Computed values

compound & space group & functional & remark & result \\
\hline
MoPt2W & Pmm2 & PET-OMAD-S (machine-learned potential) & - & Voigt–Reuss–Hill shear modulus 143.7 GPa; Young's modulus (Voigt–Reuss–Hill average) 371.5 GPa; Poisson's ratio (Voigt–Reuss–Hill average) 0.292; polycrystalline P-wave velocity 5.133 km s⁻¹; transverse wave speed cT in a polycrystalline solid 2.780 km s⁻¹; Debye temperature from elastic constants 374.9 K \\
CdCoSe4Sn & I-4 & DFT-PBEsol & not the ground state & Voigt–Reuss–Hill shear modulus 15.96 GPa; Young's modulus (Voigt–Reuss–Hill average) 40.78 GPa; stiffness matrix element C11 43.52 GPa; stiffness matrix element C12 22.81 GPa; stiffness matrix element C13 24.85 GPa; stiffness matrix element C33 43.09 GPa \\
GaIn5Sb6 & P3m1 & DFT-PBEsol & - & Voigt–Reuss–Hill shear modulus 20.53 GPa; Young's modulus (Voigt–Reuss–Hill average) 53.16 GPa; stiffness matrix element C11 72.27 GPa; stiffness matrix element C12 31.74 GPa; stiffness matrix element C13 23.26 GPa; stiffness matrix element C33 87.36 GPa \\
FLi2O2Rh & P-3m1 & SevenNet-0 (machine-learned potential) & - & Voigt–Reuss–Hill shear modulus 23.21 GPa; Young's modulus (Voigt–Reuss–Hill average) 64.43 GPa; stiffness matrix element C11 164.8 GPa; stiffness matrix element C12 114.5 GPa; stiffness matrix element C13 53.07 GPa; stiffness matrix element C33 124.6 GPa \\
AlHfIrOs & F-43m & PET-OMAD-S+D3(BJ) (machine-learned potential) & - & Voigt–Reuss–Hill shear modulus 124.2 GPa; Young's modulus (Voigt–Reuss–Hill average) 318.3 GPa; stiffness matrix element C11 389.7 GPa; stiffness matrix element C12 169.6 GPa; stiffness matrix element C44 134.6 GPa; Poisson's ratio (Voigt–Reuss–Hill average) 0.282 \\
CoRuTaZn & F-43m & PET-OMat-S (machine-learned potential) & - & Voigt–Reuss–Hill shear modulus 89.38 GPa; Young's modulus (Voigt–Reuss–Hill average) 234.9 GPa; stiffness matrix element C11 301.2 GPa; stiffness matrix element C12 165.5 GPa; stiffness matrix element C44 107.5 GPa; Poisson's ratio (Voigt–Reuss–Hill average) 0.314 \\
Ga5N4P & Imm2 & PET-OMAD-S (machine-learned potential) & - & Voigt–Reuss–Hill shear modulus 81.40 GPa; Young's modulus (Voigt–Reuss–Hill average) 206.4 GPa; Poisson's ratio (Voigt–Reuss–Hill average) 0.268; HV (empirical estimate) 12.29 GPa; polycrystalline P-wave velocity 6.736 km s⁻¹; transverse wave speed cT in a polycrystalline solid 3.791 km s⁻¹ \\
BaPtAu4 & Cmmm & PET-OMat-S (machine-learned potential) & - & Voigt–Reuss–Hill shear modulus 31.40 GPa; Young's modulus (Voigt–Reuss–Hill average) 84.48 GPa; maximum zone-centre phonon frequency ω_max of the modelled cell 160.6 cm-1; formation energy referenced to the P6/mmm phases of BaPt5 and BaAu5 -28.96 meV/atom; Poisson's ratio (Voigt–Reuss–Hill average) 0.345; polycrystalline P-wave velocity 3.077 km s⁻¹ \\
BiCa2NaO & P4/mmm & PET-OMAD-S+D3(BJ) (machine-learned potential) & - & Voigt–Reuss–Hill shear modulus 46.52 GPa; Young's modulus (Voigt–Reuss–Hill average) 110.1 GPa; stiffness matrix element C11 118.5 GPa; stiffness matrix element C12 37.08 GPa; stiffness matrix element C13 26.40 GPa; stiffness matrix element C33 106.0 GPa \\
Al3CoMg2 & P63/mmc & PET-OMat-S (machine-learned potential) & - & Voigt–Reuss–Hill shear modulus 48.77 GPa; Young's modulus (Voigt–Reuss–Hill average) 122.6 GPa; stiffness matrix element C11 140.6 GPa; stiffness matrix element C12 56.36 GPa; stiffness matrix element C13 48.33 GPa; stiffness matrix element C33 168.9 GPa \\
LaRu2Ga3 & P6/mmm & PET-MAD-S 1.6 (machine-learned potential) & - & Voigt–Reuss–Hill shear modulus 50.42 GPa; Young's modulus (Voigt–Reuss–Hill average) 132.0 GPa; stiffness matrix element C11 148.9 GPa; stiffness matrix element C12 73.95 GPa; stiffness matrix element C13 98.76 GPa; stiffness matrix element C33 239.9 GPa \\
alpha-NaFeO2-type SrHfN2 & R-3m & DFT-r2SCAN & - & Voigt–Reuss–Hill shear modulus 124.7 GPa; Young's modulus (Voigt–Reuss–Hill average) 300.8 GPa; stiffness matrix element C11 345.5 GPa; stiffness matrix element C12 86.25 GPa; stiffness matrix element C13 74.92 GPa \\
AsGe2Mg2P3 & C2 & PET-OMAD-S (machine-learned potential) & - & Voigt–Reuss–Hill shear modulus 27.82 GPa; Young's modulus (Voigt–Reuss–Hill average) 72.80 GPa; maximum zone-centre phonon frequency ω_max of the modelled cell 371.9 cm-1; formation energy referenced to the I-42d phases of MgGeP2 and MgGeAs2 1.295 meV/atom; Poisson's ratio (Voigt–Reuss–Hill average) 0.308; polycrystalline P-wave velocity 5.492 km s⁻¹ \\
ScIn2AlN4 & I-4 & MACE-MPA-0 (machine-learned potential) & - & Voigt–Reuss–Hill shear modulus 52.55 GPa; Young's modulus (Voigt–Reuss–Hill average) 138.4 GPa; stiffness matrix element C11 169.7 GPa; stiffness matrix element C12 106.4 GPa; stiffness matrix element C13 102.9 GPa; stiffness matrix element C33 170.5 GPa \\
BiClInLaS4 & Cm & MACE-MPA-0+D3(BJ) (machine-learned potential) & - & Voigt–Reuss–Hill shear modulus 30.64 GPa; Young's modulus (Voigt–Reuss–Hill average) 77.74 GPa; maximum zone-centre phonon frequency ω_max of the modelled cell 290.4 cm-1; Poisson's ratio (Voigt–Reuss–Hill average) 0.269; polycrystalline P-wave velocity 4.123 km s⁻¹; transverse wave speed cT in a polycrystalline solid 2.319 km s⁻¹ \\
MgSe2Te3Zn4 & R3m & PET-MAD-S 1.6+D3(BJ) (machine-learned potential) & - & Voigt–Reuss–Hill shear modulus 23.23 GPa; Young's modulus (Voigt–Reuss–Hill average) 60.53 GPa; stiffness matrix element C11 87.49 GPa; stiffness matrix element C12 34.71 GPa; stiffness matrix element C13 30.22 GPa; stiffness matrix element C33 95.15 GPa \\
Mo2CSi & Pmm2 & PET-MAD-S 1.6 (machine-learned potential) & - & Voigt–Reuss–Hill shear modulus 102.4 GPa; Young's modulus (Voigt–Reuss–Hill average) 267.8 GPa; Poisson's ratio (Voigt–Reuss–Hill average) 0.307; polycrystalline P-wave velocity 7.005 km s⁻¹; transverse wave speed cT in a polycrystalline solid 3.695 km s⁻¹; Debye temperature from elastic constants 525.3 K \\
Ge5SSe4 & C2/m & DFT-PBEsol & - & Voigt–Reuss–Hill shear modulus 48.66 GPa; Young's modulus (Voigt–Reuss–Hill average) 117.5 GPa; Poisson's ratio (Voigt–Reuss–Hill average) 0.208; polycrystalline P-wave velocity 4.844 km s⁻¹; transverse wave speed cT in a polycrystalline solid 2.941 km s⁻¹; Debye temperature from elastic constants 350.7 K \\
CaLi4P2 & R-3m & MACE-MPA-0 (machine-learned potential) & - & Voigt–Reuss–Hill shear modulus 36.53 GPa; Young's modulus (Voigt–Reuss–Hill average) 86.97 GPa; stiffness matrix element C11 109.9 GPa; stiffness matrix element C12 27.39 GPa; stiffness matrix element C13 15.21 GPa; stiffness matrix element C33 89.98 GPa \\
PdPt3Zn4 & P4/mmm & PET-OMAD-S (machine-learned potential) & - & Voigt–Reuss–Hill shear modulus 65.86 GPa; Young's modulus (Voigt–Reuss–Hill average) 175.8 GPa; stiffness matrix element C11 284.8 GPa; stiffness matrix element C12 107.7 GPa; stiffness matrix element C13 149.5 GPa; stiffness matrix element C33 214.9 GPa \\
La3CSb & Pm-3m & PET-MAD-S 1.6 (machine-learned potential) & - & Voigt–Reuss–Hill shear modulus 37.57 GPa; Young's modulus (Voigt–Reuss–Hill average) 94.04 GPa; stiffness matrix element C11 122.0 GPa; stiffness matrix element C12 33.57 GPa; stiffness matrix element C44 33.69 GPa; Poisson's ratio (Voigt–Reuss–Hill average) 0.251 \\
PdS2Ta & P-6m2 & PET-OMat-S (machine-learned potential) & - & Voigt–Reuss–Hill shear modulus 35.43 GPa; Young's modulus (Voigt–Reuss–Hill average) 95.66 GPa; stiffness matrix element C11 128.6 GPa; stiffness matrix element C12 59.98 GPa; stiffness matrix element C13 82.54 GPa; stiffness matrix element C33 363.4 GPa \\
PdSnY & P-62m & SevenNet-l3i5 (machine-learned potential) & - & Voigt–Reuss–Hill shear modulus 20.56 GPa; Young's modulus (Voigt–Reuss–Hill average) 57.33 GPa; stiffness matrix element C11 126.8 GPa; stiffness matrix element C12 76.75 GPa; stiffness matrix element C13 82.54 GPa; stiffness matrix element C33 91.99 GPa \\
BaBiCa2P & P4mm & PET-MAD-S 1.6 (machine-learned potential) & - & Voigt–Reuss–Hill shear modulus 14.96 GPa; Young's modulus (Voigt–Reuss–Hill average) 37.97 GPa; stiffness matrix element C11 63.07 GPa; stiffness matrix element C12 9.54 GPa; stiffness matrix element C13 18.24 GPa; stiffness matrix element C33 34.07 GPa \\